Task: estimate the DFT-r2SCAN result for an O atom (bonded to 1 In, 1 Ga and 2 Zn; 3.42 Å from the defect) at an O vacancy (charge +2; the missing O was bonded to 1 Ga and 3 Zn; nearest metals Ga at 2.3 Å, Zn at 2.6 Å, Zn at 3.1 Å, Zn at 3.5 Å and Ga at 3.6 Å) in low-density non-crystalline InGaZnO$_{4}$ (mass density 5.53 g/cm³) (remark: not checked against measurements; a learned potential made the glass; without the cell's charged background, about 0.2 eV higher per unit of positive charge; with the core hole its sign may differ).
Answer: O 1s XPS binding energy shift (initial-state approximation) referenced to the mean of all O sites in the defect-free film 0.71 eV and initial-state contribution to the O 1s binding energy shift, referenced to the same atom with no defect present 0.39 eV